A 2D sheet of NiSbS₃ was studied in HSEsol (remark: doubtful: a missing or small moment may come from starting with too little spin, or none), where its EA equals 4.7 eV. A 2D sheet of BiAgCl₄ was studied in RPBE+D3, where its EA equals 4.3 eV.